DFT results

Calculations on Au<sub>2</sub>AgIn in Pmmn, No. 59 with r²SCAN yield an elastic shear modulus of 19.7 GPa, an elastic modulus (E) of 55.7 GPa, a Poisson's ratio σ of 0.42, a mass density of 13.9 g/cm^3, a bulk modulus (K) of 110 GPa and an A<sub>U</sub> of 2.4.
Calculations on cubic CsGeBr3 in Pm-3m with r²SCAN+rVV10 yield an elastic shear modulus of 16.2 GPa, an elastic modulus (E) of 40.9 GPa, a Poisson's ratio σ of 0.26, a mass density of 4.46 g/cm^3, a bulk modulus (K) of 28.1 GPa and an A<sub>U</sub> of 0.62.
With r²SCAN, we obtain for HfZr<sub>3</sub>Bi<sub>2</sub>P<sub>2</sub> in P3m1, No. 156 an elastic shear modulus of 67.7 GPa, an elastic modulus (E) of 170 GPa, a Poisson's ratio σ of 0.25, a mass density of 8.87 g/cm^3, a bulk modulus (K) of 114 GPa and an A<sub>U</sub> of 0.60.
With r²SCAN, we obtain for Ca<sub>4</sub>Cu<sub>3</sub>Zn in Pmm2, No. 25 an elastic shear modulus of 16.9 GPa, an elastic modulus (E) of 44.1 GPa, a Poisson's ratio σ of 0.31, a mass density of 3.56 g/cm^3, a bulk modulus (K) of 37.6 GPa and an A<sub>U</sub> of 1.0.